Crystal; System; Method; Remark; Electron affinity [eV]
GeBi2SeTe3; two-dimensional structure; GGA-PBEsol; doubtful; 4.28
Sb2SeTe2; two-dimensional structure, strained -3% along both in-plane axes; HSE; doubtful; 3.52
La2GeBr2; sheet, +2.4% biaxial strain in its plane; HSE06@PBE; -; 3.85
ordered VS1.5Se0.5; two-dimensional structure, strained +1% along both in-plane axes; HSEsol; doubtful: this k-mesh is coarse for a metal; 5.65
SnSb2Te4; two-dimensional structure; DFT-LDA; -; 4.47
antimony(III) selenide (Sb2Se3); two-dimensional structure; r²SCAN+D3(BJ); -; 4.75
MoSSe; two-dimensional structure, strained +2% along both in-plane axes; HSE; doubtful; 4.71
Li4OI2; two-dimensional structure, strained +0.75% along both in-plane axes; MS2; -; 1.15
hafnium trisulphide (HfS3); two-dimensional structure, strained +0.8% along both in-plane axes; GGA-PBE; -; 4.90
WSSe; two-dimensional structure; DFT-LDA; doubtful; 4.16
Mn2AsPO6; two-dimensional structure; r²SCAN+rVV10; not the ground state; 3.00
WMoS4; sheet, -0.5% biaxial strain in its plane; GGA-PBE; -; 4.05